Calculated properties

trigonal ordered WS$_{1.75}$Te$_{0.25}$ (space group P3m1), neutral V$_\text{W}$ (site 3 of 4), 36-atom cell, from the pure elements by DFT-LDA (remark: doubtful: it includes the strain energy of another functional's geometry) → formation energy E$_f$ 6.46 eV
GaAlN2 (space group P3m1), neutral Ga vacancy, 36-atom cell, from the pure elements by PET-OMat-S (machine-learned potential) → formation energy E$_f$ 7.29 eV
HfTaS3Se (space group P3m1), neutral S vacancy (site 1 of 3), 24-atom cell, from the pure elements by rev-vdW-DF2 (remark: doubtful: it includes the strain energy of another functional's geometry) → formation energy E$_f$ 3.91 eV
wurtzite MgO (space group P6$_3$mc), neutral V$_\text{O}$, 36-atom cell, O-rich by DFT (PBEsol) → formation energy E$_f$ 6.23 eV
orthorhombic tantalum niobium bismuth oxide (TaNb$_2$BiO$_{10}$) (space group Amm2), neutral Ta$_\text{Nb}$ (site 2 of 2), 28-atom cell, from the pure elements by SevenNet-0 (machine-learned potential) → formation energy E$_f$ -1.06 eV
ordered GaSe$_{0.5}$S$_{0.5}$, neutral Se$_\text{Ga}$ (next to 1 Ga, 1 S and 2 Se) in a sheet, 36-atom cell, from the pure elements by DFT (PBE) → formation energy E$_f$ 2.80 eV
zircon-type ZrSiO$_4$, neutral Si$_\text{Zr}$, 36-atom cell, from the pure elements by DFT (PBEsol) → formation energy E$_f$ 6.57 eV
rhombohedral gallium aluminum arsenide (Ga$_5$AlAs$_6$) (space group R3), neutral As$_\text{Al}$, 48-atom cell, from the pure elements by MACE-MPA-0 (machine-learned potential) → formation energy E$_f$ 1.77 eV